Computed values

5-layer stack of BN in Ab Bc Cb Ac Cb stacking, stacking order: bottom → top, anions: uppercase; rev-vdW-DF2 with spin-orbit coupling (remark: not checked against measurements); vacuum-aligned VBM at K (upper-side vacuum): -5.905 eV; projected weight of the highest-energy valence band state on layer 1 from the bottom: 100 %; projected weight of the highest-energy valence band state on layer 2 from the bottom: 0.00 %; projected weight of the highest-energy valence band state on layer 3 from the bottom: 0.00 %; projected weight of the highest-energy valence band state on layer 4 from the bottom: 0.00 %; projected weight of the highest-energy valence band state on layer 5 from the bottom: 0.00 %
AbbA BccB-stacked parallel InSe bilayer, out-of-plane pressure of 1 GPa, stacking labeled bottom to top, anions in uppercase; HSE06 on r2SCAN+rVV10 geometries (remark: not checked against measurements); VB maximum at 0.17 of the Γ-to-M segment (upper vacuum level set to zero): -6.078 eV; projected weight of the highest-energy valence band state on layer 1 from the bottom: 51 %; projected weight of the highest-energy valence band state on layer 2 from the bottom: 49 %; Γ-valley conduction band edge E_c relative to the vacuum level on the upper side: -4.287 eV; layer-resolved CBM weight (layer 1, numbered bottom to top): 48 %; layer-resolved CBM weight (layer 2, numbered bottom to top): 52 %
an SnS-type monolayer of SnTe, at +4% strain along the armchair axis with the other axis held, relaxed from a polar start; DFT-LDA (remark: not checked against measurements); energy of the valence band top measured from the vacuum level above: -4.264 eV; conduction-band minimum (CBM) measured from the upper-surface vacuum level: -3.749 eV
antiparallel bilayer of MoSi2N4 in AbBcBbA BaAcAaB stacking, stacking order: bottom → top, anions: uppercase; DFT-LDA (remark: not checked against measurements); energy of the valence band top measured from the vacuum level above: -5.502 eV; conduction-band minimum (CBM) measured from the upper-surface vacuum level: -3.813 eV
untwisted double-layer MoS₂ with staggered AbA BcB stacking order, stacking order: bottom → top, anions: uppercase; r2SCAN+rVV10 (remark: not checked against measurements); VBM at Γ relative to the vacuum level above: -5.736 eV; projected weight of the highest-energy valence band state on layer 1 from the bottom: 47 %; projected weight of the highest-energy valence band state on layer 2 from the bottom: 53 %; K-valley conduction band edge E_c relative to the vacuum level on the upper side: -4.436 eV; layer-resolved CBM weight (layer 1, numbered bottom to top): 100 %; layer-resolved CBM weight (layer 2, numbered bottom to top): 0.00 %
antiparallel bilayer of CdI2-type PbCl2 on InSe in AbbA BaC stacking, site letters run upward, cations lowercase and anions uppercase, layers constrained to equal in-plane lattice constants; r2SCAN+rVV10 (remark: not checked against measurements); VBM relative to the vacuum level above (at 0.19 of the way from Γ to K): -6.089 eV; projected weight of the highest-energy valence band state on layer 1 from the bottom: 96 %; projected weight of the highest-energy valence band state on layer 2 from the bottom: 4 %; Γ-valley conduction band edge E_c relative to the vacuum level on the upper side: -4.355 eV; layer-resolved CBM weight (layer 1, numbered bottom to top): 91 %; layer-resolved CBM weight (layer 2, numbered bottom to top): 9 %
stack of MoSe2, WSe2 and WSe2 (bottom to top) in AbA BcB AbA stacking, site letters run upward, cations lowercase and anions uppercase, layers constrained to equal in-plane lattice constants; HSE06 on r2SCAN+rVV10 geometries (remark: not checked against measurements); VBM at Γ relative to the vacuum level above: -5.294 eV; projected weight of the highest-energy valence band state on layer 1 from the bottom: 13 %; projected weight of the highest-energy valence band state on layer 2 from the bottom: 63 %; projected weight of the highest-energy valence band state on layer 3 from the bottom: 24 %; K-valley conduction band edge E_c relative to the vacuum level on the upper side: -3.780 eV; layer-resolved CBM weight (layer 1, numbered bottom to top): 100 %
antiparallel bilayer of GaS in AbbA CbbC stacking, stacking order: bottom → top, anions: uppercase; optB86b-vdW (remark: not checked against measurements); energy of the valence band top measured from the vacuum level above: -6.105 eV; conduction-band minimum (CBM) measured from the upper-surface vacuum level: -3.994 eV